DFT results

CaMgHg₂Zn₃S₇ (Cm) | HSE | calculated band gap: 2.39 eV
FeCo₂Ni₂ (R3̄m), (0001) slab, 10.1 Å thin film | PBEsol+DMFT | calculated band gap: 0.00 eV